DFT results

Within r²SCAN+rVV10, a (100)-oriented Ag$_{2}$I$_{4}$Te surface [I4/m, no. 87] (slab thickness = 12.0 Å) (remark: doubtful: it includes the strain energy of another functional's geometry) is found to have a γ$_{surf}$ of 0.3 J/m2.